{"compound": "Sc2HfN3", "space_group": "No. 164", "system": "neutral point defect C(i), 24-atom cell, from the pure elements", "method": "BLYP", "remark": "doubtful: it includes the strain energy of another functional's geometry", "defect formation enthalpy ΔH_f [eV]": 5.7}